Computed values

When Ru(CO)5 adsorbed on Al-terminated RuAl(100) precovered with 6.2 CO per nm² (1.61 nm² cell) is calculated with rev-vdW-DF2, the shortest Ru–Al bond length between adsorbate and surface is 2.70 angstrom, the shortest C–Ru bond length between adsorbate and surface is 2.06 angstrom, the shortest C–Al bond length between adsorbate and surface is 2.22 angstrom, the shortest O–Al bond length between adsorbate and surface is 1.97 angstrom, the maximum Ru–C bond distance in the adsorbate is 2.09 angstrom and the maximum C–O bond distance in the adsorbate is 1.43 angstrom.